First-principles data

With DFT (PBEsol), we obtain for orthorhombic AuBr3CsRb3 (Amm2, no. 38) an E_form of -1.41 eV atom⁻¹. Calculations on monoclinic ordered GaSn0.75Ge0.25Se (Cm, no. 8) with rVV10 yield an E_form of -0.25 eV atom⁻¹. With optB86b-vdW, we obtain for TaW3 (P4/nmm) an E_form of -0.09 eV atom⁻¹. Calculations on orthorhombic CoGe2 (Cmce, no. 64) (shear strain of +5.4% between the [001] and [100] directions) with DFT (LDA) yield a density of states within about 0.4 eV of the Fermi energy of 0.482 states/eV per atom. With DFT (PBEsol), we obtain for Cs3InCl6 (R-3) a harmonic average of the effective mass of holes over crystal directions of 2.798 m_e, an elastic stiffness c11 of 25.68 GPa, an elastic stiffness c12 of 14.84 GPa, an elastic stiffness c13 of 9.20 GPa, an elastic stiffness c33 of 16.51 GPa and an elastic stiffness c44 of 3.45 GPa. Calculations on Pd2Ga3 (P-3m1) with hybrid DFT (HSE06) yield a mean atomic volume of 16.3 A^3/atom. With DFT (r2SCAN), we obtain for tetragonal Li2RaSe4Si (I-42m, no. 121) a calculated minimum direct band gap of 2.510 eV. With DFT (r2SCAN), we obtain for tetragonal BaN2Ti (P4/nmm, no. 129) a lowest q = 0 optical phonon frequency ν_opt (minus sign if imaginary) of 80.84 cm-1, a lattice thermal conductivity at room temperature, averaged over x, y and z of 9.521 W/m·K, a κL (⊥ c, 300 K) of 10.83 W/m·K, a κL,c(300 K) of 6.901 W/m·K and a directionally averaged lattice thermal conductivity at room temperature without isotope scattering of 9.591 W/m·K. With DFT (LDA), we obtain for orthorhombic AlLa2Si2 (Immm, no. 71) a lowest q = 0 optical phonon frequency ν_opt (minus sign if imaginary) of 102.6 cm-1. With OFR2, we obtain for In6WO12 (R-3) a calculated minimum direct band gap of 2.201 eV. With DFT (r2SCAN), we obtain for trigonal ordered Ga0.5Al0.5P (P3m1, no. 156) (uniaxially strained by +3% along [11-20], zero transverse strain) a mean distance to the closest neighbouring atom of 2.378 angstrom, a shortest Ga–neighbor distance in the first coordination shell of 2.380 angstrom and a longest Ga bond length in the first coordination shell of 2.400 angstrom. With DFT (r2SCAN), we obtain for monoclinic HgLi2SSe3Si (Cm, no. 8) a calculated band gap Eg of 1.63 eV.